NbSSe (P63mc) by PBE+D3(BJ) -> volume 20 A^3/atom